Calculated properties

HISS run on germanium vacancy (V_Ge) in the vicinity of the Ge(001)-Al2O3 interface, 3.3 Å into the germanium beneath its Al2O3-covered top (001) surface (interface 1), position bonded to 4 Ge (remark: one site in one model; shallow levels aren't counted; includes a wider rearrangement of the stack; the defect moves or rebonds away from this site; its rebonding leaves an atom further out short of a bond; a charge may be bound only by the small cell) finished: q(EF = E_VBM), Ge = 0.00 e, stable charge state at the Ge CBM = -3 e
HSE06 run on O_i in the interfacial region of HfO2 on Ge(001), 1.1 Å into the Ge from interface 1, the upper (001) face of Ge against HfO2, bonded to 2 Ge at charge +2, bonded to 1 Ge + 1 Hf at charge -2 (remark: one site in one model; shallow levels aren't counted; includes a wider rearrangement of the stack) finished: q(EF = E_VBM), Ge = 2 e, stable charge state at the Ge CBM = 0.00 e
HSE06 run on near-interfacial V_O (F added) in GeO2/Ge(001), within non-crystalline GeO2, 0.4 Å from interface no. 1 (remark: one site in one model; shallow levels aren't counted) finished: q(EF = E_VBM), Ge = 1 e, stable charge state at the Ge CBM = -1 e